Q: What does r2SCAN+rVV10 give for an O atom (bonded to H and C; donating an H bond to O) of intact adsorbed HCOOH on bare (010) β-Ga₂O₃ (adsorption density 0.73 nm⁻²) (remark: the surface is metastable, as it has a lower form; at best metastable, as a reacted form is lower; a bond of the surface opens)?
A: The internuclear distance of the oxygen-hydrogen bond is 1.01 Å, the internuclear distance of the oxygen-carbon bond is 1.34 Å, the H-bond distance between its own H and the accepting O atom is 1.55 Å and the z − z(top heavy atom of the adsorbate-free surface) is 1.9 Å.

Task: estimate the r2SCAN+rVV10 result for a surface O atom (bonded to H and 2 Ti; 1.1 Å below the adsorbate-free surface's top heavy atom) beside intact adsorbed ClF3 on hydroxylated anatase TiO2(001), with 4.7 terminal OH per nm² (coverage 0.78 per nm²) (remark: the real surface's full reconstruction is left out; partly dissociated, with a bond stretched by over 18%).
Answer: internuclear distance of the oxygen-hydrogen bond 0.97 Å, length of the shortest oxygen–titanium bond 1.89 Å and longest O–Ti bond 2.17 Å